Calculations on rutile hafnia with DFT (r2SCAN) yield a formation energy of -3.76 eV per atom. Measurements on HfO2 (monoclinic, P21/c) find a formation enthalpy of -1144.7 kJ/mol (298 K). Calculations on CaZr₂O₅ in Cmcm with DFT (r2SCAN) yield a formation energy of -3.63 eV per atom. With DFT (r2SCAN), we obtain for Cs16W7O29 in P1 a formation energy of -2.30 eV per atom. Calculations on Li₆InN₃ in P1̄ with r²SCANh yield a formation energy of -0.34 eV per atom.